Computed values

At the HISS level, a Ga dangling bond (backed by three N) with Si in place of the Ga near the interface of Al2O3 on Al0.25Ga0.75N(0001) (d = 0.8 Å into Al0.25Ga0.75N, interface 1: Ga-polar Al0.25Ga0.75N(0001)/Al2O3) (remark: one site in one model; the same calculation in HSE06 missed its lab check) shows a Fermi level position above the Al0.25Ga0.75N VBM where the stable charge state changes between +1 and 0 of 3.25 eV.
According to r2SCAN, an N dangling bond (backed by two Ga and one Al) near the interface of Si3N4 on the polar faces of Al0.25Ga0.75N (1.1 Å into the Al0.25Ga0.75N from interface 2, the N face, (000-1), of Al0.25Ga0.75N against Si3N4) (remark: one site in one model; the same calculation in HSE06 failed its lab check on Si and SiC) has a Fermi level position above the Al0.25Ga0.75N VBM where the stable charge state changes between 0 and -1 of 1.02 eV.